Simulation summary

a freestanding (111)-oriented Hf0.5Zr0.5O2 thin film 6 cation layers thick, cut from the ferroelectric orthorhombic Pca2_1 phase (polar axis c, Hf and Zr in alternate planes, with 1 × (OH⁻ added on the positive face and H⁺ added on the negative face), doped with 2 La for Hf and 1 O vacancy per 45 Å² cell, dopants in the middle layers) was studied in r²SCAN+rVV10 (remark: not checked against measurements; the doped film is only metastable; sensitive to the arrangement of H; its sign can depend on which middle layer the dopants took), where its Δ[E_vac(+P face) − E_vac(−P face)] on doping equals 0.01 eV.
Within HSE06, an arsenic–iron defect pair (As_N–Fe_Ga) in hexagonal gallium nitride (charge 0, spin 5/2, about C3v symmetry, nucleus: Ga with 4 N at 1.96 to 1.97 Å, 5.62 Å from the atom with the most spin) (remark: the isotropic part lacks core polarization) is found to have a Fermi contact term for ⁶⁹Ga of -2.93 MHz and an axial hyperfine coupling constant b of ⁶⁹Ga (with A∥ = a + 2b) of 0.15 MHz.
Within HSE06, Cd on Al's site in InAl3P4 [P-43m] (an ordered alloy) is found to have a closest cadmium–phosphorus distance, charge state +1 of 2.54 Å, an off-center displacement of Cd (charge state +1) of 0.03 Å, a closest cadmium–phosphorus distance, charge state 0 of 2.51 Å, an off-center displacement of Cd (charge state 0) of 0.08 Å, a closest cadmium–phosphorus distance, charge state -1 of 2.53 Å and an off-center displacement of Cd (charge state -1) of 0.01 Å.
the reaction Rh(cod)(Cp)* → Rh(cyclo[CCHCHCHCH])(cod)* + H* on Rh(211) precovered with 7.3 CO per nm² (1.78 nm² cell, cod: 1,5-cyclooctadiene) was studied in harmonic transition-state theory on optB88-vdW//rev-vdW-DF2 (remark: the same calculation in rev-vdW-DF2 missed its lab check on clean surfaces' barriers; an adsorbate's ring lies on the surface, and has nearly left its metal; may be too fast, as any rise to the separated fragments isn't counted), where its log10 of the forward rate constant in s⁻¹ at 200 °C equals 1.0, its log10 of the forward rate constant in s⁻¹ at 300 °C equals 3.0 and its log10 of the forward rate constant in s⁻¹ at 400 °C equals 4.5.
Within CCSD(T)//ωB97X-D3(BJ), the gas-phase protolysis WCl5 + CH3CH2OH → W(CH3CH2O)Cl4 + HCl (remark: the same calculation in ωB97M-V missed its lab check on transition metals' reaction enthalpies; strong spin-orbit coupling is left out) is found to have a ΔH_rxn at 298 K of -58.3 kJ mol⁻¹.
A lanthanum–oxygen defect pair (La_Al–O_i) in corundum (aluminum oxide) (charge -2, atom: O with 4 Al at 1.86 to 1.90 Å and 4 O at 2.19 to 2.40 Å, part of the defect) was studied in r2SCAN, where its ground-state Bader charge of O equals -1.66 e and its defect-induced change in the Bader charge on oxygen equals 0.01 e.
the reaction Al(Cp)* → Al* + (Cp)* on Al/Cu-terminated θ-CuAl2(101) was studied in harmonic transition-state theory on optB88-vdW//rev-vdW-DF2 (remark: the same calculation in rev-vdW-DF2 missed its lab check on barriers), where its log10 of the forward rate constant in s⁻¹ at 200 °C equals 7.1, its log10 of the forward rate constant in s⁻¹ at 300 °C equals 8.0, its log10 of the forward rate constant in s⁻¹ at 400 °C equals 8.6, its log10 of the reverse rate constant in s⁻¹ at 300 °C, per site at unit coverages equals 9.6 and its reactive sticking coefficient at 300 °C (log10) equals 0.0.
the reaction SiCl3I* → SiCl2I* + Cl* on Ni/Si-terminated NiSi(010) (axes b < a < c) was studied in RPBE//rev-vdW-DF2 (remark: not checked against measurements), where its surface reaction energy ΔE, each adsorbate in its own cell equals -1.00 eV.
(CH3)2NNH2 on the Ru(0001) surface at a 2,4-dimethylpentadienyl precoverage of 1.3 nm⁻² (1.59 nm² cell, dmpd: 2,4-dimethylpentadienyl) was studied in rev-vdW-DF2 (remark: this method missed its lab check on clean surfaces), where its adsorption energy (negative values indicate binding) equals -1.52 eV.
An oxygen self-interstitial in zincite (zinc oxide) (net spin 1 μB at charge +1 and 0 μB at charge 0) was studied in r2SCAN (remark: one charge would lose its carrier to a band), where its generalized coordinate change ΔQ, charge states +1/0 equals 2.29 amu^½ Å and its largest atom displacement on changing charge state, +1/0 equals 0.21 Å.
Within DD-r²SCAN, C on Si's site next to Ge on Si's site in β-Si3N4 [P63/m] (net spin 0 μB at charge -2 and 1 μB at charge -3, in a metastable form at charge -2) (remark: one charge is never the lowest (negative U); from an extrapolated curve; such values missed their lab check) is found to have an energy released on relaxing charge state -3 from the equilibrium geometry of charge state -2 to its own of 3.34 eV.
cleavage of MoOCl4* into MoOCl3* + Cl* on a Mo3Si(110) slab terminated by Si and pre-covered by 5.9 CH3 per nm² (1.35 nm² cell) was studied in r²SCAN+rVV10//rev-vdW-DF2 (remark: the same calculation in rev-vdW-DF2 missed its lab check on clean surfaces' barriers; the layer rearranges into a higher form than its reference, and a lower one may exist; no saddle, and the path may rise further), where its barrier along the proposed path, relative to the gas-phase reactant equals -2.63 eV.
a ferroelectric o-phase (Pca21) Hf0.5Zr0.5O2 (001) layer between two grounded Ti-terminated TiN (111) contacts (8 cation planes thick, ordered alloy, rock-salt TiN strained to fit the film, abrupt single-domain model, polarization counted from cubic fluorite, polarized from bottom to top, with one added O atom between cation planes 6 and 7 from the bottom, one per 79 Å², neutral cell, planes counted from the interface that the polarization points away from) was studied in r²SCAN+rVV10 (remark: not checked against measurements; the film became distorted at an interface), where its average Bader charge of the cations in cation plane 7 equals 2.64 e and its average Bader charge of the cations in cation plane 8 equals 1.98 e.
The reaction O-H* + SiH2(NHtBu)2 → O-SiH2(NHtBu)* + tBuNH2 (first ligand exchange) on hydroxylated m-HfO2(-111) with 2.3 terminal and 2.3 bridging OH per nm² (1.31 nm² cell) was studied in RPBE//r²SCAN+rVV10 (remark: r2SCAN+rVV10 missed its lab check on barriers; the saddle may be that of another motion), where its transition state energy E_TS referenced to the non-interacting reactants equals 1.27 eV and its ΔE‡_rev, largest minimum-to-saddle increase equals 0.80 eV.
Within HSE06 on r²SCAN+rVV10 geometries, ZrO2:Er (Pca2₁, 6.25% cation-site substitution, 1.56% of O sites vacant for charge balance) ((111) film at +2% biaxial strain, one quasi-random Zr30Er2O63 cell, uniform polarization reversal through the tetragonal structure) (remark: 4f levels left out) is found to have a calculated bandgap (at the transition state) of 5.16 eV.
The etch step (*Si)2(*SiH)Si(NH2) + HCl(g) → (*Si)2(*SiH)SiCl + NH3(g) (HCl replacing NH2) on Si(100)-(2×1) saturated with coadsorbed NH2 and H (one of each per dimer, NH2 in a same-side arrangement along the row) (1.18 nm² cell) was studied in HSE06-D3(BJ)//r²SCAN+rVV10 (remark: r2SCAN+rVV10 missed its lab check on barriers; a higher saddle may lie on the way; the saddle covers only a later part of the step; the saddle covers only part of the step), where its E(TS) − E(adsorbed products) equals 0.49 eV.
a Si vacancy with N in place of C beside it near the interface of nitrided SiO2 on the polar faces of 4H-SiC (3.2 Å into the 4H-SiC from interface 1, the Si face, (0001), of 4H-SiC against nitrided SiO2) was studied in HSE06 (remark: one site in one model; the defect moves or rebonds away from this site; its rebonding leaves an atom further out short of a bond), where its total spin magnetisation in charge state +3 equals 0.00 Bohr magnetons.
The band of the scissor of CH2 bonded to C and N (mixed with the antisymmetric deformation of CH3 bonded to C; 2 modes per cell) at the reacting site after the step Si-H* + Hf(NEtMe)4 → Si-Hf(NEtMe)3* + HNEtMe on Si0.5Ge0.5(100)-(2×1), with one H on each dimer atom (1.2 nm² cell) was studied in r²SCAN+rVV10 (remark: one random arrangement of the alloy; the product may have lower forms), where its position of the band's lowest-lying mode in the harmonic approximation equals 1455 1/cm and its position of the band's highest-lying mode in the harmonic approximation equals 1467 1/cm.
Within B3LYP-D4/C-PCM, the first transition state in the aqueous oxidation of the Si-Si bond of Si(OH)3-SiH2CH3 (a cluster model of carbon-doped silicon) by HO2⁻ (3 further explicit waters, etchant at 1 mol/L, multistep oxidation; at this point: Si-O forms) is found to have a Si–Si distance to the leaving group of 2.335 Å, a magnitude of the imaginary wavenumber of 141 1/cm, a silicon–oxygen separation along the forming bond of 2.329 Å and an angle between the incoming and leaving groups at the reaction center of 75 degrees.
Within r²SCAN+rVV10, the reaction Si-O + HBr → Si-Br + H-O of one molecule with one Si-O bond in amorphous phase of HfSiO4 (at one 1.62 Å bond picked as typical, with the attacked Si bonded to 4 O, and the leaving O to 2 Si at an angle of 138° to the bond, with the molecule beside it, before it reacts) (remark: a learned potential made the glass) is found to have a distance between the attacked Si and the leaving O of 1.62 Å, a distance from the molecule-derived Br to the attacked Si site of 3.98 Å, a distance d(Br–H) between the molecule's Br and the H being transferred of 1.42 Å and a distance between the leaving-group oxygen and the transferring hydrogen of 2.69 Å.
An O atom (bonded to 3 Ga; 3.62 Å from the defect) at an O vacancy with one H 2.5 Å away (charge -1; as H on metal; the missing O was bonded to 3 Ga; the metals nearest to the vacant site are Ga at 1.1 Å, Ga at 1.6 Å, Ga at 2.5 Å, Ga at 3.1 Å and Ga at 3.4 Å) in Ga2O3 (amorphous) was studied in HSE06 on r²SCAN geometries (remark: such values missed their lab check; a learned potential made the glass; metals trap two of the electrons), where its ¹⁷O NMR quadrupolar coupling parameter C_Q equals 6.15 MHz.
Ga on Bi's site in BiSbTe3 [P2/m] (an ordered alloy, with the pure elements as reservoirs) was studied in r²SCAN+rVV10 with HSE06 band edges (remark: an unsure finite-size correction; not checked against measurements), where its formation energy with the Fermi level at midgap equals 0.34 eV and its thermodynamically stable charge state at E_F = E_VBM + E_g/2 equals 0.00 e.
Within ωB97M-V/SMD//B3LYP-D4, cleavage of Hf-O in Hf(OH)3-OZr(OH)3 (cluster model for doped/mixed HfO2) by HCl, in water (3 further explicit waters, etchant at 1 mol/L, its parts already together, a path on which the metal first binds the new group) (remark: this method missed its lab check; includes the metal's uptake of water; the metal may hold too few waters; forms with a further bridge, which can be much lower, were left out) is found to have a relative free energy of TS2 at 25 °C (Hf-O cleavage, separated reactants taken as zero) of -80.2 kJ mol⁻¹.
Within r2SCAN, a Ga atom (bonded to 5 O; 3.28 Å from the defect) at an O vacancy holding one H (charge -1; as H on metal; the missing O was bonded to 3 Ga; nearest metals Ga at 1.9 Å, Ga at 2.1 Å, Ga at 2.4 Å, Ga at 2.7 Å and Ga at 3.4 Å) in amorphous In-Ga-O with In:Ga = 1:2 (remark: not checked against measurements; a learned potential made the glass; it may ionize in a larger cell; metals trap two of the electrons, and in HSE06 such forms are almost never as stable as charge +1; without the cell's charged background, about 0.2 eV higher per unit of positive charge; with the core hole its sign may differ) is found to have a Ga 1s BE shift (initial state only) vs. mean Ga BE of the defect-free film of 0.11 eV and a change in the atom's initial-state Ga 1s binding energy on introducing the defect of 0.00 eV.